## the reaction NH3* + Cl* → NH2* + HCl* on Mo/N-terminated β-Mo2N(001)
rev-vdW-DF2 results
remark: this method missed its lab check; the program warned about an electronic state; the top lies below the separated reactants or products
E_a relative to separately adsorbed reactants: 1.72 eV

## bare m-WO₃(001) surface, ordered monolayer of the alcohol C12H26O (R-OH → RO* + H*, R = dodecyl, H* on a surface anion), 3.69 molecules/nm², 2 per cell
rev-vdW-DF2 results
remark: this kind of calculation missed its lab check; such changes were mostly too negative; protons moved, so the layer isn't quite the equation's product
ΔΦ (vacuum level shift, no band bending): -1.99 eV

## Ge dangling bond back-bonded to three Si atoms near the SiO₂/relaxed Si₀.₇₅Ge₀.₂₅(001) interface, 0.5 Å into the Si0.75Ge0.25 from interface 2, total charge 0, reaction: Ge• + H2 → Ge-H + H
hybrid DFT (HSE06) results
remark: one path at one site in one model; this method missed its lab check
activation barrier in the forward direction: 1.41 eV

## OH-terminated amorphous SiO₂ (4.1 OH nm⁻²), band of the skeletal bend at N bonded to two C and Hf (mixed with the skeletal bend at Hf bonded to five C, two N and O; one mode per cell) at the reacting site before the step O-H* + O-Hf(C5H5)(NMe2)2* → (O)2Hf(C5H5)(NMe2)* + HNMe2 (earlier: HfCp(NMe2)3 binds at O-H and loses NMe2 as HNMe2), computational cell 1.5 nm² in area
DFT-PBEsol results
remark: not checked against measurements; one small patch, and a learned potential made the glass; less sure, as it couples to atoms that were held; rough, from few k-points
infrared band strength per cell, summed over the two in-plane axes: 7.4 km/mol

## gaseous tetrakis(tert-butoxo)hafnium (Hf(OtBu)4), Hf atom (bonded to 4 O), isolated molecule
RPBE ΔSCF on r2SCAN+rVV10 geometries results
remark: its lab check passed, but lacked some of these elements; its calibration, in a metal, may not carry over; less sure for a transition metal in a compound
Hf 4f7/2 BE (vs. E_vac, one-point calibration to experiment): 20.78 eV

## EtSH adsorbed on bare monoclinic HfO2(001), intact molecule, surface coverage 0.95 nm^-2
r2SCAN+rVV10 results
remark: not checked against measurements; the surface is metastable, as it has a lower form; at best metastable, as a reacted form is lower in r2SCAN+rVV10
energy of adsorption, negative when adsorption is favorable: -1.28 eV

## LaNi2Si2 (I4/mmm), r2SCAN structure
hybrid DFT (HSE06) results
Sharvin conductance per unit area through the (001) plane: 0.674 ×10¹⁵ S/m²
Sharvin conductance per unit area through the (100) plane: 0.605 ×10¹⁵ S/m²
Sharvin conductance per unit area through the (110) plane: 0.582 ×10¹⁵ S/m²
Sharvin conductance per unit area through the (101) plane: 0.655 ×10¹⁵ S/m²
Sharvin conductance per unit area through the (111) plane: 0.613 ×10¹⁵ S/m²

## lone aluminum (Al) atom on free-standing monolayer h-BN with an isolated B vacancy, lattice stretched 2% in both in-plane directions
HSE06+rVV10 on r2SCAN+rVV10 geometries results
remark: the same calculation in r2SCAN+rVV10 missed its lab check; the saddle is unconfirmed
energy at the penetration transition state, referenced to the free atom: -11.75 eV
transition-state energy for passing through the sheet, relative to an adatom on the pristine sheet: -11.41 eV

## La-substituted wurtzite AlN (8.33% cation-site substitution), fully relaxed Al₄₄La₄N₄₈ supercell, one special quasi-random structure
DFT (LDA) results
remark: not checked against measurements
unit-cell parameter a: 3.162 Å
lattice constant c: 5.038 Å

## wurtzite GaN with Er on 8.33% of the cation sites, stress-free, one quasi-random Ga44Er4N48 cell, lowest unconstrained path found for polarization reversal in 48 formula units
r2SCAN+rVV10 results
remark: not checked against measurements
ferroelectric switching energy barrier: 104.1 meV per formula unit

## sapphire (Al₂O₃), point defect Ce_Al, 1×10²⁰ cm⁻³ of defects in the +1 charge state, neglecting phonon-carrier scattering
r2SCAN + T-matrix and Boltzmann transport results
remark: this method missed its lab check on dopants that give free carriers
mean phonon-defect scattering rate τ⁻¹ at 2 THz from the mass perturbation V_M alone: 1.8 ns⁻¹
mean phonon-defect scattering rate τ⁻¹ at 3 THz from the mass perturbation V_M alone: 19 ns⁻¹
mean phonon-defect scattering rate τ⁻¹ at 4 THz from the mass perturbation V_M alone: 230 ns⁻¹
mean phonon-defect scattering rate τ⁻¹ at 6 THz from the mass perturbation V_M alone: 120 ns⁻¹
mean phonon-defect scattering rate τ⁻¹ at 8 THz from the mass perturbation V_M alone: 75 ns⁻¹
mean phonon-defect scattering rate τ⁻¹ at 12 THz from the mass perturbation V_M alone: 43 ns⁻¹

## amorphous 2:1:1 indium-gallium-zinc oxide, O atom (bonded to 1 In and 3 Zn; to 1 In, 1 Ga and 2 Zn without the defect; 3.02 Å from the defect) at an O vacancy holding one H (charge +1; as H on metal; the missing O was bonded to 1 In, 1 Ga and 1 Zn; nearest metals Zn at 1.7 Å, In at 2.1 Å, Ga at 2.5 Å, Ga at 3.0 Å and Zn at 3.6 Å)
DFT (r2SCAN) results
remark: not checked against measurements; a learned potential made the glass; includes a lasting rearrangement of the glass; without the cell's charged background, about 0.2 eV higher per unit of positive charge; with the core hole its sign may differ
initial-state O 1s core-level shift (CLS) from the mean O binding energy in the defect-free film: 0.23 eV
initial-state O 1s core-level binding energy shift relative to the same atom in the defect-free structure: -0.07 eV

## single gas-phase pair of neutral Zn and Hf atoms, screened-to-unscreened ratio of the internuclear potential, for the lowest state found
scalar-relativistic r2SCAN results
remark: not checked against measurements
screening function of the repulsive pair potential at 0.8 Å: 0.0109
screening function of the repulsive pair potential at 0.9 Å: 0.00729

## C₃H₅NO₃²⁻(aq), singlet; ligand, in any protonation state: L-serinate
B3LYP-D4/C-PCM with no outer waters results
N–H bond length for the most positively charged H: 1.023 Å
zero-point energy: 226.0 kJ mol⁻¹

## WO₂Cl₂···BH₃ reactant complex on the gas-phase addition pathway to WH(O)(BH₂O)Cl₂, spin-zero state
r2SCAN-D4//ωB97X-D3(BJ) results
remark: not checked against measurements
enthalpy relative to the separated reactants at 298 K: -44.8 kJ mol⁻¹

## reaction GeF₃(NH₂)(g) + e⁻ → GeF₂(NH₂)⁻(g) + F(g)
B2GP-PLYP-D3(BJ)//ωB97X-D3(BJ) results
remark: not checked against measurements
E_th (thermochemical, 0 K): 2.59 eV

## MeSH adsorbed on bare RuO2(110), coverage 0.85 per nm², intact
RPBE results
remark: the slab's magnetism is unchecked; at best metastable, as a reacted form is lower in r2SCAN+rVV10
shortest adsorbate–surface S–Ru distance: 2.48 Å

## an isolated pair of neutral Mg and Ru atoms, lowest electronic state found, the interaction energy over the bare nuclei's repulsion
scalar-relativistic r2SCAN results
remark: not checked against measurements
screening function of the repulsive pair potential at 0.2 Å: 0.256
screening function of the repulsive pair potential at 0.25 Å: 0.197
screening function of the repulsive pair potential at 0.3 Å: 0.154
screening function of the repulsive pair potential at 0.35 Å: 0.124
screening function of the repulsive pair potential at 0.4 Å: 0.102
screening function of the repulsive pair potential at 0.45 Å: 0.0834

## Nb single atom on pristine 1H-phase MoTe₂ monolayer, free-standing
rev-vdW-DF2 on r2SCAN+rVV10 geometries results
remark: not checked against measurements; the top is a crossing of two electronic states; a trap on the path costs more to leave; assumes that the spin changes freely
out-of-plane migration barrier through the layer from the landing site: 0.38 eV

## the gas-phase dissociative electron attachment e⁻ + GeCl2(NHMe2) → GeCl2⁻ + HNMe2
ωB97M-V//ωB97X-D3(BJ) results
remark: not checked against measurements
E_th (thermochemical, 0 K): -0.28 eV

## Al (Fm-3m), twin lamella three spacings thick on (111), both faces together
RPBE on r2SCAN geometries results
remark: not checked against measurements
planar fault energy: 105 mJ/m²

## adjacent Se vacancies in the same plane of free-standing monolayer 1T-PtSe₂
hybrid DFT (HSE06) results
remark: the spin is unsure; may be a broken-symmetry spin state; such sites, shapes and spins missed their lab check
net magnetic moment from spin at q = -2: 0.0 μ_B

## O interstitial in 1:1:4 (In:Ga:Zn) amorphous In-Ga-Zn oxide, at a site where it rests at charge 0 as a peroxide ion, with O bonded to Zn at 2.02 Å, Zn at 2.06 Å, In at 2.62 Å, and O bonded to Zn at 2.03 Å, Zn at 2.05 Å, Zn at 2.10 Å
DFT (r2SCAN) results
remark: a learned potential made the glass; not checked against measurements, and a related check on crystals missed; one site in one model
ε(0/2-) − E_v: 0.63 eV

## clean Cu(111) surface, reaction Hhfac → hfac* + H* (by O-H scission; Hhfac = hexafluoroacetylacetone (enol)), 0.88 nm² supercell, gas pressure 10 Pa
transition-state theory on r2SCAN+rVV10 results
remark: this method missed its lab check on sticking probabilities
activation energy for reaction out of the adsorbed state from the Arrhenius equation at 250 °C: 0.70 eV
base-10 logarithm of the Arrhenius A factor for reaction from the adsorbed precursor state in s⁻¹ at 250 °C: 14.1
log10 of the rate constant from the adsorbed state in s⁻¹ at 250 °C: 7.3
log10 of the backward rate constant (s⁻¹) at 250 °C: 3.2
log10 of the reaction probability at 250 °C: -3.4

## tetragonal ZrO₂:Ti (P42/nmc, Ti at 6.25% of cations), in-plane lattice fixed to the polar phase's (111) plane at +3% biaxial strain, most stable orientation of this phase, one Zr₃₀Ti₂O₆₄ special quasirandom structure
DFT-PBEsol results
remark: not checked against measurements; the tetragonal cell is distorted, and is tetragonal only on average
shortest cell edge in the pseudocubic setting: 5.086 Å
intermediate pseudocubic lattice parameter: 5.112 Å
largest pseudocubic lattice parameter: 5.257 Å

## amorphous oxide of In and Zn in the atomic ratio 1:3, O atom (of a hydroxyl; neighbours Zn at 1.93 Å (which has 4 O), Zn at 2.06 Å (3 O), In at 2.34 Å (6 O); H at 0.983 Å; 0.98 Å from the defect) at interstitial H (charge -1; as a hydroxyl; nearest metals Zn at 2.2 Å, Zn at 2.4 Å, Zn at 2.4 Å, In at 2.6 Å and Zn at 2.7 Å)
HSE06 ΔSCF on r2SCAN geometries results
remark: a learned potential made the glass; it may ionize in a larger cell; metals trap two of the electrons, and in HSE06 such forms are almost never as stable as charge +1; includes a lasting rearrangement of the glass; without the cell's charged background, about 0.2 eV higher per unit of positive charge
oxygen 1s core-level binding energy minus its mean value in the film without defects: 1.68 eV

## B2 PdBe (Pm-3m)
DFT (r2SCAN) results
remark: the lattice has imaginary phonons at 295 K in one or more functionals
a-axis lattice constant: 2.8129 Å
expt.: a = 2.819 Å (cubic)

## gas-phase reaction Zr(NMe2)(OMe)3 → Zr(OMe)3 + NMe2
a collision-limit estimate on ωB97M(2)//PBE0-D3(BJ) results
remark: not checked against measurements
log10(k∞,max/s⁻¹) at 200 °C: -19.4
log10(k∞,max/s⁻¹) at 300 °C: -12.5
log10(k∞,max/s⁻¹) at 400 °C: -7.7

## dissociation of adsorbed MoCl₅ into adsorbed MoCl₄ and Cl on H-precovered Mo(110) (5.3 H atoms per nm²), slab area 1.12 × 10⁻¹⁴ cm² per cell
harmonic transition-state theory on optB88-vdW//rev-vdW-DF2 results
remark: the same calculation in rev-vdW-DF2 missed its lab check on clean surfaces' barriers; it may split as it lands; may be too fast, as any rise to the separated fragments isn't counted; further bonds break past the saddle
log10 k_f(200 °C) in s⁻¹: 12.4
log10 k_f(300 °C) in s⁻¹: 12.4
log10 k_f(400 °C) in s⁻¹: 12.4

## wurtzite CoO(0001) with 5.7 bridging OH per nm² (a model of native cobalt oxide), reaction [C2H3O2]* + Hf(NMe2)4 → NMe2* + [C2H3O2]Hf(NMe2)3* (Hf(NMe2)4 = tetrakis(dimethylamido)hafnium) at a full inhibitor layer of acetic acid (bound by AcOH + OH* → C2H3O2* + H2O; 5.7 per nm²), 1.40 nm² supercell, gas pressure 10 Pa
transition-state theory on optB88-vdW//r2SCAN+rVV10 results
remark: not checked against measurements; an unconfirmed saddle; the product can fall back, so it assumes a further step that takes 1 s; this method nearly closes the oxide's gap; with estimated vibrations
log10 of the site-normalised net rate (s⁻¹) at 150 °C, parallel reactions not considered: -17.8
log10 of the site-normalised net rate (s⁻¹) at 250 °C, parallel reactions not considered: -17.9
log10 of the site-normalised net rate (s⁻¹) at 350 °C, parallel reactions not considered: -18.0

## surface reaction RhCl(CO)₂* + AlCl₃* ⟶ AlCl₄* + Rh(CO)₂* on the Al/Rh-terminated RhAl(110) slab
RPBE//rev-vdW-DF2 results
remark: a lower path, on which other bonds change too, may exist; only an estimate, as no saddle converged
E_a relative to separately adsorbed reactants: 0.19 eV

## reaction [Pt(NH₃)(H₂O)₃]²⁺ ⇌ [Pt(NH₃)(OH)(H₂O)₂]⁺ + H⁺ in aqueous solution
r2SCAN-D4/SMD//B3LYP-D4 with 12 explicit outer waters results
remark: the same calculation in ωB97M-V/SMD missed its lab check; the method's mean absolute error on like measurements is 2.6 log units
negative base-10 logarithm of the acid dissociation constant at 25 °C: 1.0